With TASK, we obtain for the (001) facet of ScNiP (space group Pnma) (slab thickness = 7.0 Å) a N(E) within ~0.2 eV of E_F of 0.583 states/eV per atom.
Calculations on the (010) surface of Sc6IrAg5 (space group Cmmm) (21.4 Å film) with HSE06 hybrid DFT yield a N(E) within ~0.2 eV of E_F of 0.563 states/eV per atom.
With r2SCAN meta-GGA, we obtain for the (110) facet of MgMnRhPt (space group F4̄3m) (slab thickness = 8.6 Å) a N(E) within ~0.2 eV of E_F of 0.516 states/eV per atom, a spin polarization near E_F of 10.88 % and a highest spin magnetic moment among all atomic sites of 4.098 μB.
Calculations on a (101̄0)-cut slab of TiV₂ (about 13 Å thick, with niobium in place of the outermost vanadium) with DFT (PBEsol) yield a N(E) within ~0.2 eV of E_F of 1.649 states/eV per atom.
With r²SCAN+D4+SOC, we obtain for the (100) facet of Sr₂Au₂Al (space group Fdd2) (slab thickness = 5.4 Å) a N(E) within ~0.2 eV of E_F of 0.689 states/eV per atom.
Calculations on the (101) facet of Sr₃Au₂Sn (space group P4/mmm) (slab thickness = 14.4 Å) with r2SCAN meta-GGA (remark: doubtful) yield a N(E) within ~0.2 eV of E_F of 0.586 states/eV per atom.
Calculations on Hf₂TiNbN₄ (space group R3m) with DFT (PBEsol) yield a N(E) within ~0.2 eV of E_F of 0.345 states/eV per atom.
With WC, we obtain for the (100) facet of TiFePt₂ (space group I4/mmm) (slab thickness = 5.8 Å) (remark: doubtful) a N(E) within ~0.2 eV of E_F of 0.924 states/eV per atom, a spin polarization near E_F of -35.00 % and a highest spin magnetic moment among all atomic sites of 3.081 μB.
Calculations on the (010) facet of SrLa₅Ag₆ (space group Cmmm) (slab thickness = 8.0 Å) with DFT (PBEsol) yield a N(E) within ~0.2 eV of E_F of 1.146 states/eV per atom.
With r²SCAN+D3(BJ)-ATM, we obtain for the (101) facet of Y₃ScAg₂ (space group P4/mmm) (slab thickness = 6.8 Å) a N(E) within ~0.2 eV of E_F of 1.202 states/eV per atom.
Calculations on the (101̄0) facet of NiAuSn₆ (space group R3̄) (slab thickness = 3.7 Å) with r²SCAN+rVV10 (remark: doubtful) yield a N(E) within ~0.2 eV of E_F of 0.368 states/eV per atom.
Calculations on Hf4TaN4 (space group I4/m) with r2SCAN meta-GGA yield a N(E) within ~0.2 eV of E_F of 0.264 states/eV per atom.
With HSE06 hybrid DFT, we obtain for the (001) facet of MoAl (space group Fd3̄m) (slab thickness = 4.6 Å) a N(E) within ~0.2 eV of E_F of 0.738 states/eV per atom.
With r2SCAN meta-GGA, we obtain for the (100) facet of Pt₇ZnSi₂ (space group I4/mmm) (slab thickness = 3.9 Å) a N(E) within ~0.2 eV of E_F of 0.361 states/eV per atom.
With r2SCAN meta-GGA, we obtain for ZrNbRuC (space group P6̄m2) a N(E) within ~0.2 eV of E_F of 0.582 states/eV per atom.
With r2SCAN meta-GGA, we obtain for the (100) facet of Nb₂NiGe₂ (space group C2/m) (slab thickness = 17.1 Å) a N(E) within ~0.2 eV of E_F of 0.433 states/eV per atom.
Calculations on the (112̄0) facet of ZrPtGe (space group P6₃mc) (slab thickness = 4.3 Å) with r2SCAN meta-GGA yield a N(E) within ~0.2 eV of E_F of 0.416 states/eV per atom.
With DFT (PBEsol), we obtain for the (010) facet of Y₂IrSi₂ (space group C2/m) (slab thickness = 8.3 Å) a N(E) within ~0.2 eV of E_F of 0.724 states/eV per atom.
With r2SCAN meta-GGA, we obtain for the (112̄0) facet of Pt₂NiAg (space group R3̄m) (slab thickness = 5.5 Å) a N(E) within ~0.2 eV of E_F of 0.592 states/eV per atom, a spin polarization near E_F of -47.40 % and a highest spin magnetic moment among all atomic sites of 1.265 μB.
With r2SCAN meta-GGA, we obtain for a (110)-cut slab of Ti₂TaMo₃ (about 9 Å thick, with zirconium in place of the outermost titanium) a N(E) within ~0.2 eV of E_F of 0.921 states/eV per atom.
Calculations on CaRhSb₂ (space group P4/nmm) with WC (remark: doubtful) yield a N(E) within ~0.2 eV of E_F of 0.719 states/eV per atom.
Calculations on the (100) facet of Ta₂WB₂ (space group P4/mbm) (slab thickness = 15.2 Å) with r2SCAN meta-GGA yield a N(E) within ~0.2 eV of E_F of 0.375 states/eV per atom.
With HSE06 hybrid DFT, we obtain for the (10-10) surface of NiPo (space group P63/mmc) (14.4 Å film) a N(E) within ~0.2 eV of E_F of 0.402 states/eV per atom.
Calculations on the (001) facet of Ta₂NbMo₈ (space group C2/m) (slab thickness = 20.5 Å) with r2SCAN meta-GGA yield a N(E) within ~0.2 eV of E_F of 0.603 states/eV per atom.